a vacancy of Mo beside an adatom of H in free-standing monolayer 2H-MoSe2 / DFT-HSE06 (remark: a lower bound, as the guest's own compounds aren't counted; not checked against measurements) / neutral-state formation energy, Mo-rich, relative to H2 gas for H: 6.24 eV / neutral-state formation energy, Se-rich, relative to H2 gas for H: 3.93 eV
substitutional Re on the Zr site in freestanding 1T-ZrSe2 monolayer / DFT-HSE06 (remark: a hybrid suits the metal reservoir poorly; a lower bound, as the guest's own compounds aren't counted; not checked against measurements) / zero-charge defect formation energy, zirconium-rich growth conditions, bulk hcp Re as reference phase: 4.50 eV / zero-charge defect formation energy, selenium-rich growth conditions, bulk hcp Re as reference phase: -0.21 eV
substitutional In on the Sn site in freestanding 1T-SnS2 monolayer / r2SCAN+rVV10 (remark: not checked against measurements) / formation energy in the 0 charge state from solid In and α-Sn: 0.87 eV
substitutional La on the Pt site in freestanding 1T-PtSe2 monolayer / r2SCAN+rVV10 (remark: not checked against measurements) / formation energy when neutral (from double-hcp La and fcc Pt): -2.82 eV
Mo-substitutional Co in freestanding ML 2H-MoS2 / r2SCAN+rVV10 (remark: a lower bound, as the guest's own compounds aren't counted; not checked against measurements) / zero-charge defect formation energy, molybdenum-rich growth conditions, bulk hcp Co as reference phase: 4.21 eV / zero-charge defect formation energy, sulfur-rich growth conditions, bulk hcp Co as reference phase: 1.43 eV
N vacancy filled by OH in a freestanding h-BN monolayer / rev-vdW-DF2 (remark: not checked against measurements) / formation energy when neutral (from O2 gas, H2 gas and N2 gas): -0.63 eV
Nb on W's site beside N on Se's site in free-standing monolayer 2H-WSe2 / DFT-HSE06 (remark: not checked against measurements) / formation energy when neutral (from bcc Nb, N2 gas, bcc W and solid Se): 0.45 eV
Cr on Hf's site in free-standing monolayer 1T-HfS2 / rev-vdW-DF2 (remark: depends on the cell's size; not checked against measurements) / formation energy when neutral (from bcc Cr and hcp Hf): 3.76 eV
Ge on Sn's site in free-standing monolayer SnSe (puckered) / rev-vdW-DF2 (remark: a lower bound, as the guest's own compounds aren't counted; not checked against measurements) / neutral dopant formation energy in Sn-rich conditions with diamond-structure Ge as the dopant reference: 0.42 eV / neutral dopant formation energy in Se-rich conditions with diamond-structure Ge as the dopant reference: -0.27 eV
Cl on O's site in free-standing monolayer SnO / rev-vdW-DF2 (remark: the same atoms are lower as another defect; a lower bound, as the guest's own compounds aren't counted; not checked against measurements) / neutral-state formation energy, Sn-rich, relative to Cl2 gas for Cl: 0.08 eV / neutral-state formation energy, O-rich, relative to Cl2 gas for Cl: 2.70 eV
W-substitutional Co in freestanding ML 2H-WS2 / r2SCAN+rVV10 (remark: not checked against measurements) / defect formation energy in the neutral charge state, with chemical potentials set by hcp Co and bcc W: 3.90 eV
an adatom of Pd on free-standing monolayer 2H-MoTe2 / rev-vdW-DF2 (remark: not checked against measurements) / E_f(q = 0), μ_Pd = μ(fcc Pd): 1.49 eV
I_Se in free-standing monolayer InSe / r2SCAN+rVV10 (remark: depends on the cell's size; a lower bound, as the guest's own compounds aren't counted; not checked against measurements) / formation energy of the neutral defect (In-rich, I from solid I): 0.45 eV / formation energy of the neutral defect (Se-rich, I from solid I): 1.65 eV
Ge_ad on free-standing puckered single-layer GeSe / rev-vdW-DF2 (remark: the same atoms are lower as another defect; not checked against measurements) / formation energy when neutral (from diamond-structure Ge): 1.61 eV / neutral defect formation energy (Ge-rich): 1.61 eV / neutral defect formation energy (Se-rich): 1.90 eV
substitutional P on the S site in freestanding 1T-PtS2 monolayer / DFT-HSE06 (remark: a hybrid suits the metal reservoir poorly; a lower bound, as the guest's own compounds aren't counted; not checked against measurements) / zero-charge formation energy under platinum-rich conditions, with phosphorus from black phosphorus: 0.41 eV / zero-charge formation energy under sulfur-rich conditions, with phosphorus from black phosphorus: 1.12 eV
substitutional S on the Se site in freestanding 1T-HfSe2 monolayer / rev-vdW-DF2 (remark: a lower bound, as the guest's own compounds aren't counted; not checked against measurements) / E_f(q = 0), Hf-rich, μ_S = μ(α-S): -2.37 eV / E_f(q = 0), Se-rich, μ_S = μ(α-S): -0.46 eV